DFT results

rock-salt ZnO in Fm-3m
functional: HSE06@PBE
calculated minimum vertical band gap: 3.807 eV
measured: ZnO (P63mc): band gap 3.2 eV (bulk)